compound & space group & system & method & remark & result \\
\hline
GdO & F-43m & - & PBEsol & - & N(E) within ~0.4 eV of EF 1.881 states/eV per atom; spin polarisation near the Fermi level -63.64 %; largest local spin magnetic moment μ_spin 6.796 Bohr magnetons \\
WC-type niobium(III) nitride & - & neutral interstitial B atom, under -0.8% of biaxial strain in the (0001) plane, 36-atom cell & PBE & doubtful & N(E) within ~0.4 eV of EF 0.206 states/eV per atom \\
TaNSe & P4/nmm & - & PBEsol & - & N(E) within ~0.4 eV of EF 0.109 states/eV per atom; polycrystalline shear modulus in the Voigt-Reuss-Hill approximation 66.30 GPa; E_Hill 178.8 GPa; C11 275.3 GPa; C12 203.8 GPa; C13 135.0 GPa \\
Co3Ni2Si10 & P-1 & Au substitutional on Ni, 1 in 4 & r²SCAN & - & N(E) within ~0.4 eV of EF 0.178 states/eV per atom \\
CrTaSe4 & P-6m2 & V substituting for Ta, 1 in 4 & PBE & - & N(E) within ~0.4 eV of EF 0.469 states/eV per atom; net magnetic moment of the simulation cell (spin only) 0.000 Bohr magnetons; largest local spin magnetic moment μ_spin 0.000 Bohr magnetons \\
Hf2WTi2C5 & R3m & B substitutional on C (site 1 of 5), 6.67% B & WC & - & N(E) within ~0.4 eV of EF 0.252 states/eV per atom \\
MoAlB & C2/c & Zn substituting for Al, 1 in 10 & vdW-DF-C09 & - & N(E) within ~0.4 eV of EF 0.220 states/eV per atom \\
EuInCdSb2 & P3m1 & - & PBEsol & - & N(E) within ~0.4 eV of EF 1.113 states/eV per atom; spin polarisation near the Fermi level 75.68 %; largest local spin magnetic moment μ_spin 6.591 Bohr magnetons \\
Co3NiFe8 & Pm-3m & In substitutional on Fe, 1 in 16 & PBE & - & N(E) within ~0.4 eV of EF 0.792 states/eV per atom; spin polarisation near the Fermi level -52.61 %; net magnetic moment of the simulation cell (spin only) 51.64 Bohr magnetons; largest local spin magnetic moment μ_spin 2.797 Bohr magnetons \\
Nb4CN2 & I-4m2 & neutral Nb vacancy defect (5-fold site), 35-atom cell & r²SCAN+SOC & - & N(E) within ~0.4 eV of EF 0.412 states/eV per atom \\
Hf8N5 & P-4m2 & neutral Hf vacancy defect (site 2 of 4), 26-atom cell & AM05 & - & N(E) within ~0.4 eV of EF 0.441 states/eV per atom \\
Ga3AsSb2 & P3m1 & - & PBE & doubtful & N(E) within ~0.4 eV of EF 0.045 states/eV per atom \\
Pt2SSeTe2 & Pm & - & rev-vdW-DF2 & - & N(E) within ~0.4 eV of EF 0.340 states/eV per atom \\
TiPtS2Se2 & P-3m1 & Sb substitutional on Pt, 1 in 4 & vdW-DF-C09 & doubtful & N(E) within ~0.4 eV of EF 0.295 states/eV per atom \\
delta-molybdenum mononitride & P63mc & In substitutional on Mo (site 1 of 2), 1 in 16 & PBE & - & N(E) within ~0.4 eV of EF 0.403 states/eV per atom \\
ZrCo6Si2Ge4 & P-6m2 & - & RPBE & doubtful: the average over energy may be far from the value at the Fermi level itself, and can even change the other way & N(E) within ~0.4 eV of EF 0.638 states/eV per atom \\
Zr2TaCo2Si3 & Cmc21 & neutral Si vacancy (site 3 of 3), 48-atom cell & PBEsol & - & N(E) within ~0.4 eV of EF 0.703 states/eV per atom \\
Nb6BiSb & Pm-3 & - & PBEsol & - & N(E) within ~0.4 eV of EF 0.600 states/eV per atom \\
YRu2Si2 & I4/mmm & Ce substitutional on Y, 1 in 5 & r²SCAN & - & N(E) within ~0.4 eV of EF 0.648 states/eV per atom \\
NbNiSi & F-43m & Co substitutional on Ni, 12.5% Co & LDA & doubtful & N(E) within ~0.4 eV of EF 0.750 states/eV per atom \\
Nb4WCN4 & P3m1 & S substitutional on N (site 2 of 4), 1 in 16 & r²SCAN & - & N(E) within ~0.4 eV of EF 0.236 states/eV per atom \\
NbW3Se8 & Pmm2 & - & PBE+D3(BJ) & - & N(E) within ~0.4 eV of EF 0.266 states/eV per atom \\
Tl6Sb5Bi & P-4m2 & Pb substitutional on Tl (site 2 of 3), 1 in 12 & r²SCAN & - & N(E) within ~0.4 eV of EF 0.205 states/eV per atom \\
Pt & Fm-3m & Zn substituting for Pt, 1 in 27 & optB88-vdW & - & N(E) within ~0.4 eV of EF 1.320 states/eV per atom \\